Calculated properties

r2SCAN predicts that the (110) surface plane of kiddcreekite (Cu6SnWS8) (terminated by half a plane of Cu4S4 over Cu2SnWS4) has a surface energy of 0.38 J/m².
r2SCAN+rVV10 predicts that C26H28CdN4O8(-111) surface (P-1) (terminated by H over H (out of C3H), C, HO (out of H2O2N), H (out of CH3), CH2 (out of CH3), H, HO, HON (out of H2O2N), CH, H, CH2, 3 C (out of C3H), N, C3H and 3 C) has a surface energy of 0.19 J/m².
r2SCAN+rVV10 predicts that La6PS5(131) surface (C2/m) (terminated by La6PS5 over La6PS5) has a surface energy of 0.84 J/m².
r2SCAN predicts that Ag2ZnZr2F14(100) surface (C2/m) (terminated by AgF3 over Zr) has a surface energy of 0.42 J/m².
r2SCAN+rVV10 predicts that SnSbBS4(100) surface (P2_1) (terminated by half a plane of S over B) has a surface energy of 0.23 J/m².
r2SCAN predicts that the (121) surface of FeIr4 (I4/m) (ending in FeIr4 over FeIr4) has a surface energy of 2.41 J/m².
r2SCAN predicts that BaSr2O3(10-11) surface (P-3m1) (terminated by half a plane of Ba over O) has a surface energy of 0.70 J/m².
r2SCAN gives LuCuSi(10-10) surface (P6_3/mmc) (terminated by half a plane of Lu over CuSi) a surface energy of 2.07 J/m².
r2SCAN gives the (010) surface plane of AlTaO4 (aluminium tantalate) (C2/m) (terminated by AlTaO4 over AlTaO4) a surface energy of 1.21 J/m².
r2SCAN+rVV10 predicts that Ba4Pt(100) surface (P2/m) (terminated by Ba over Ba and Pt) has a surface energy of 0.32 J/m².
r2SCAN+rVV10 gives Ba2CaSnS4(111) surface (P2/m) (terminated by Ba2CaSnS4 over Ba2CaSnS4) a surface energy of 0.40 J/m².
r2SCAN+rVV10 predicts that the (100) surface of Cs2ZnCl4 (Pnma) (ending in Cs over 2 Cl, Cl, Zn and Cs) has a surface energy of 0.32 J/m².